At the r²SCAN+U level, Cs5U2F12 in #12 shows a nearest neighbours (U–F) of 2.29 Å and a nearest neighbours (Cs–F) of 2.78 Å.
At the r²SCAN level, LaNiAl4 in #63 shows a nearest neighbours (Ni–Al) of 2.30 Å, a nearest neighbours (Al–Al) of 2.60 Å and a nearest neighbours (La–Al) of 3.11 Å.
According to r²SCAN, Ac3Ta2N5S2 in #139 has a nearest neighbours (Ta–N) of 1.96 Å, a nearest neighbours (Ac–N) of 2.76 Å and a nearest neighbours (Ta–S) of 2.80 Å.
According to r²SCAN, zinc metasilicate ilmenite has a nearest neighbours (Si–O) of 1.77 Å and a nearest neighbours (Zn–O) of 1.97 Å.